nickel zinc arsenide (Ni3Zn2As) (R-3m, rhombohedral) by r2SCAN -> stiffness coefficient c11 207 GPa, stiffness coefficient c12 115 GPa, stiffness coefficient c13 121 GPa, stiffness coefficient c33 311 GPa, stiffness coefficient c44 64.3 GPa, stiffness coefficient c14 16.3 GPa